Calculated properties

1. La2HfO5 in Pnma: DFT-r2SCAN shear modulus 55 GPa, Young's modulus 143 GPa